First-principles data

- BeCl3Cs (C2/m, monoclinic): r2SCAN+rVV10 averaged Cs self-IFC 29 N/m, averaged Be self-IFC 146 N/m, averaged Cl self-IFC 82 N/m